Simulation summary

H-saturated Si(100)-2×1 (two H per dimer, one on each Si), reaction Si-H* + Zr(MeCp)2Me(OMe) → Si-Zr(MeCp)2(OMe)* + CH4 (ligand exchange on a hydrogen-ended surface), in-plane supercell area of 1.18 nm² | HSE06-D3(BJ)//r²SCAN+rVV10 (remark: not checked against measurements; crowded by its periodic images) | activation energy from the adsorbed state 1.24 eV | E_TS relative to the separated reactants 0.42 eV | reverse energy barrier from the product state before desorption 1.71 eV | overall activation energy (maximum energy increase from any state to any later state, including desorption) 1.24 eV
Ge(111):H (1 H per top Ge), etch step Cl2(g) → Cl (on a further Ge) + Cl (on a further Ge), with the surface's Ge-Ge and Ge-Ge parted, and Ge-H formed (the first reaction of Cl2 near the Ge-Ge back bond of (*Ge)GeCl3; once the site has reacted with 2 HCl), simulation cell of 1.25 nm² | rev-vdW-DF2//r²SCAN+rVV10 (remark: r2SCAN+rVV10 missed its lab check on barriers; another bond may react more easily) | activation energy from the adsorbed state 0.33 eV | barrier height relative to the separated reactants -0.01 eV | reverse activation energy 0.94 eV | overall energy barrier (largest rise from any state to a later one) 0.33 eV
bare (10-10) surface of wurtzite ZnO, etch step (*Br)2(*O)2(*OH)Zn → the surface without it + ZnBr2(g) (ZnBr2 leaving; once the site has reacted with 2 HBr), surface area of 1.34 nm² per cell | RPBE//r²SCAN+rVV10 (remark: not checked against measurements; it's only for a move to another site; the saddle may be that of another motion) | kinetic barrier 1.12 eV | transition-state energy relative to the adsorbed products 1.25 eV | overall energy barrier, desorption included (largest energy rise from any state to any later state) 1.46 eV
clean InN(0001) with a 2×2 In-adatom reconstruction, reaction PH3(g) → PH2* + H* (dissociative adsorption; PH2 goes to the In rest atom and H to the In adatom) at an adatom and the nearest rest atom (bare In and bare In), A = 1.30 nm² per surface cell | r²SCAN+rVV10 (remark: this method missed its lab check on barriers; its electronic state is in doubt; the surface has already gained unpaired spins) | activation energy from the adsorbed state 0.74 eV
hydroxylated β-Ga2O3(010), with 5.8 terminal OH and 5.8 bridging OH per nm², reaction O-GaMe2* + H2O2 → O-GaMe(OMe)* + H2O (oxidant's insertion; following O-H* + GaMe3 → O-GaMe2* + CH4; the grafted Ga is bonded to one O and one OH of the surface), 1.37 nm² cell | RPBE//r²SCAN+rVV10 (remark: not checked against measurements) | activation energy from the adsorbed state 1.04 eV | transition state energy with respect to the isolated reactants 0.88 eV | energy barrier of the reverse surface reaction, from adsorbed products 4.34 eV
α-quartz SiO2 (10-10) slab, vicinal silanol coverage 7.6 nm⁻², etch step (*O)3Si(OH) + HF(g) + H2O(g) → (*O)3SiF + H2O(g) + H2O(g) (HF replacing OH, with H2O as the proton's relay), simulation cell of 1.31 nm² | HSE06-D3(BJ)//r²SCAN+rVV10 with a ωB97M-V cluster correction (remark: r2SCAN+rVV10 missed its lab check on barriers; the saddle may be that of another motion) | activation energy from the adsorbed state 1.27 eV | barrier height relative to the separated reactants 0.02 eV | backward activation energy E_a,b (adsorbed products as reference) 1.35 eV | overall activation energy (maximum energy rise from any state to any later state, desorption included) 1.38 eV
otherwise clean GaN(11-20) surface, reaction H2O(g) + C2H5* → OH* + C2H6(g) (exchange with a surface group; the molecule's H atom bonds to the surface group's C atom, and the rest of the molecule stays on the surface) at a surface Ga atom, next to an H-covered N atom, in-plane cell area 1.14 nm² | rev-vdW-DF2//r²SCAN+rVV10 (remark: not checked against measurements) | activation energy from the adsorbed state 1.32 eV | transition state energy with respect to the isolated reactants -0.09 eV | energy barrier of the reverse surface reaction, from adsorbed products 0.49 eV
clean (111)A surface of GaAs with 2×2 reconstruction, reaction Si2H6(g) → SiH3* + SiH3* (dissociative adsorption; SiH3 goes to the Ga atom and SiH3 to the As atom) at two bonded surface atoms (bare Ga and bare As), A = 1.66 nm² per surface cell | RPBE//r²SCAN+rVV10 (remark: r2SCAN+rVV10 missed its lab check on barriers) | activation energy from the adsorbed state 1.83 eV | transition state energy with respect to the isolated reactants 2.10 eV | reverse activation energy 1.53 eV | overall energy barrier (largest rise from any state to a later one) 2.10 eV
a-Si3N4 surface at coverages of 4.3 nm⁻² for NH2 and 4.3 nm⁻² for NH, etch step (*N)SiF3 + H2O(g) → *NH + SiF3(OH)(g) (H2O breaking the last Si-N back bond; once the site has reacted with 2 HF), scission of the 1.67 Å bond at the Si with starting bonds Si-F 1.58, 1.58, 1.58 Å and Si-N 1.67 Å, in-plane cell area 1.16 nm² | rev-vdW-DF2//r²SCAN+rVV10 (remark: r2SCAN+rVV10 missed its lab check on barriers; a lower path may exist; its edge-sharing tetrahedra may be unusually reactive; one patch of a glass that a learned potential made; one site of one small amorphous model; the surface is metastable, as it has a lower form) | activation energy from the adsorbed state 1.26 eV | barrier height relative to the separated reactants 0.84 eV | backward activation energy E_a,b (adsorbed products as reference) 1.56 eV
4H-SiC(0001), with one H on each top Si atom, etch step (*C)Si(OH)3 + H2O(g) + H2O(g) → *CH + H2O(g) + Si(OH)4(g) (H2O breaking the last Si-C back bond, with a second H2O as the proton's relay; once the site has reacted with 2 H2O), 0.98 nm² cell | r²SCAN+rVV10 (remark: this method missed its lab check on barriers; on the hexagonally stacked one of this polytype's two terraces; other bonds change too) | activation energy from the adsorbed state 2.14 eV | barrier height relative to the separated reactants 0.97 eV | overall activation energy (maximum energy rise from any state to any later state, desorption included) 2.14 eV
bare AlN(0001) with a (2×2) Al adatom reconstruction, reaction AsH3(g) → AsH2* + H* (dissociative adsorption; AsH2 goes to the Al rest atom and H to the Al adatom) at an adatom and the nearest rest atom (bare Al and bare Al), in-plane supercell area of 1.00 nm² | RPBE//r²SCAN+rVV10 (remark: r2SCAN+rVV10 missed its lab check on barriers; one fragment hasn't reached its own site) | activation energy from the adsorbed state 0.51 eV | E_TS relative to the separated reactants 0.05 eV
OH-terminated anatase TiO2(001) with 4.7 terminal OH groups per nm², reaction O-Ti(NMe2)3* → O-Ti(NMe2)(NMeCH2)* + HNMe2 (hydrogen transfer between ligands; following O-H* + Ti(NMe2)4 → O-Ti(NMe2)3* + HNMe2; the grafted Ti is bonded to one O of the surface), A = 1.28 nm² per surface cell | r²SCAN+rVV10 (remark: not checked against measurements; the starting surface has a lower form) | ΔE‡ 1.62 eV | energy barrier of the reverse surface reaction, from adsorbed products 0.61 eV
LaF3(0001), ligand transfer F* + HfCl4 → Cl* + HfFCl3, which hands Cl to a top La atom (originally bonded to 9 F), surface area of 1.33 nm² per cell | rev-vdW-DF2//r²SCAN+rVV10 (remark: r2SCAN+rVV10 missed its lab check on barriers; a higher saddle may lie on the way; a lower path may exist) | activation energy from the adsorbed state 0.48 eV | TS energy relative to separated reactants -1.05 eV | transition-state energy relative to the adsorbed products 0.64 eV | overall energy barrier, desorption included (largest energy rise from any state to any later state) 1.38 eV
(100) surface of Si0.5Ge0.5 in the 2×1 reconstruction with one Cl at each end of every dimer, etch step (*Ge)(*Si)GeCl2 + H(g) → (*Ge)GeHCl2 + *Si• (H• breaking the Ge-Si back bond, from the Ge side; once the site has reacted with 1 Cl2), at a site with one Ge that starts bonded to Cl at 2.18, Cl at 2.27, Si at 2.44 and Ge at 2.52 Å, whose 2.44 Å bond breaks, 1.22 nm² cell | rev-vdW-DF2//r²SCAN+rVV10 (remark: r2SCAN+rVV10 missed its lab check on barriers; a lower path may exist; for an etchant aimed at that atom, though a free one may go elsewhere; includes the strain of a crowded layer; one random arrangement of the alloy; semilocal DFT tends to lower or remove radicals' barriers) | activation energy from the adsorbed state 0.06 eV | barrier height relative to the separated reactants -0.01 eV | reverse activation energy 1.45 eV | overall energy barrier (largest rise from any state to a later one) 0.06 eV
diamond(100)-2×1 with two H per surface dimer, one on each atom, etch step (*C)2(*CH)CH + H(g) → (*C)(*CH)CH2 + *C• (H• breaking the C-C back bond), surface area of 1.01 nm² per cell | HSE06-D3(BJ)//r²SCAN+rVV10 (remark: this method missed its lab check on barriers; semilocal DFT tends to lower or remove radicals' barriers) | activation energy from the adsorbed state 1.69 eV | TS energy relative to separated reactants 1.69 eV | reverse activation energy 1.00 eV | overall barrier (largest rise from any state to a later one) 1.69 eV
bare In0.5Ga0.5As(110), etch step *GaCl + HCl(g) → *GaCl-Cl + H (on 1 As), where Cl is shared with In (HCl splitting its H-Cl bond; once the site has reacted with 1 HCl), 1.46 nm² cell | rev-vdW-DF2//r²SCAN+rVV10 (remark: not checked against measurements; a barrierless path may exist; the alloy is an ordered stand-in; the molecule first splits at other atoms) | activation energy relative to an intermediate 0.45 eV | barrier height relative to the separated reactants -0.35 eV | reverse activation barrier measured from an intermediate state 0.40 eV